ZnBeSeTe in P3m1; DFT (PBEsol); conduction-band effective mass: 0.16 m_0
HgAg<sub>2</sub>SiSTe<sub>3</sub> in Cm, no. 8; HSE06 hybrid DFT; conduction-band effective mass: 0.15 m_0
GeSi<sub>2</sub>O<sub>6</sub> in C222, no. 21, +1.6% (001) biaxial strain, out-of-plane dimension fixed; DFT (PBEsol); conduction-band effective mass: 0.53 m_0
AgBC4N4 in P-43m, +1.6% uniaxial strain along [001]; r2SCAN meta-GGA; conduction-band effective mass: 2.56 m_0
V<sub>2</sub>CaO<sub>6</sub> in C2/m, no. 12; r2SCAN meta-GGA (remark: doubtful); conduction-band effective mass: 6.27 m_0
SbNO in I2<sub>1</sub>2<sub>1</sub>2<sub>1</sub>, no. 24, uniaxial strain ε = -1.5% along [001]; DFT-LDA; conduction-band effective mass: 0.42 m_0
GeCO<sub>4</sub> in I-4, no. 82; vdW-DF2; conduction-band effective mass: 0.65 m_0
AuCsS<sub>2</sub>O<sub>8</sub> in P-1, no. 2; DFT-LDA (remark: doubtful); conduction-band effective mass: 4.46 m_0
alpha-N in Pa-3, -1.2% uniaxial strain along [110]; TASK; conduction-band effective mass: 2.29 m_0
BaSiO<sub>3</sub> in Pm-3m, no. 221, at the lattice parameters of SrSiO<sub>3</sub>; DFT (PBEsol); conduction-band effective mass: 0.32 m_0
CAl<sub>4</sub>Cl<sub>6</sub>O in R3m, no. 160; DFT-LDA; conduction-band effective mass: 1.26 m_0
NbTaNa<sub>2</sub>O<sub>6</sub> in Imm2, no. 44; r²SCAN+rVV10; conduction-band effective mass: 0.47 m_0
BeZn2SSe2 in Imm2; LMBJ; conduction-band effective mass: 0.27 m_0
ZnCu2SiTe3S in Pc; DFT (PBEsol); conduction-band effective mass: 0.11 m_0
GeSc<sub>2</sub>Te<sub>4</sub> in I-4m2, no. 119; optB88-vdW (remark: doubtful: the gap is so narrow that the bands may be inverted); conduction-band effective mass: 0.40 m_0
As2 Cs1 Mg3 P1 Zn1 in No. 25; TPSS; conduction-band effective mass: 0.28 m_0